Calculated properties

hexagonal GST-124 by r2SCAN+D4 => D_calc 6.24 g/cm3, ΔE vs. competing phases 7 meV/atom; vs experimental value: density = 6.467 g/cm³ (stable, layered, calculated from lattice parameters)
Li3Sn [P3m1] by r2SCAN, from the optical spectrum => conduction-electron plasma energy 3.27 eV